Calculated properties

crystal  case  theory  remark  initial-state oxygen 1s core-electron binding energy minus its mean value in the film without defects [eV]  ΔEB(O 1s, initial state) with respect to the same site in the defect-free cell [eV]
amorphous InGaZnO4 (a-InGaZnO4)  O atom (bonded to 2 Ga and 1 Zn; 2.96 Å from the defect) at an O vacancy holding one H (charge +1; as H on metal; the missing O was bonded to 1 In, 2 Ga and 1 Zn; nearest metals Ga at 1.8 Å, Zn at 2.1 Å, In at 2.3 Å, Ga at 2.3 Å and Ga at 3.4 Å)  DFT (r2SCAN)  not checked against measurements; a learned potential made the glass; without the cell's charged background, about 0.2 eV higher per unit of positive charge; with the core hole its sign may differ  -0.08  0.07